Calculated properties

When the Hf_Zr–Si_Zr center in baddeleyite (zirconium oxide) (charge 0, C1 symmetry, local vibrational mode: the 2nd highest of 3) is calculated with DFT (r2SCAN) (remark: its lab check passed, but had no case like this; the structure may be metastable in r2SCAN; may lie within the host's longitudinal optical band), the isotope shift of the harmonic wavenumber (³⁰Si in place of ²⁸Si at the defect's Si) is -4.8 cm-1.